First-principles data

Calculations on Se substituting for S (site 3 of 4) in triclinic MoReS<sub>4</sub> (P-1, No. 2) (1/16 substitution) with WC (remark: doubtful: it includes the strain energy of another functional's geometry) yield a substitutional energy of 0.3 eV.